Simulation summary

- LaCoRhP2 in I-4m2: DFT-r2SCAN ΔHf -1.08 eV per atom
- PtIn10S10 in Pbam: r2SCAN+rVV10 ΔHf -0.69 eV per atom
- TmNiO3 in P21/c: r2SCAN+U ΔHf -2.58 eV per atom
- Na3LiZnFeO6 in C2: r2SCAN+U ΔHf -1.55 eV per atom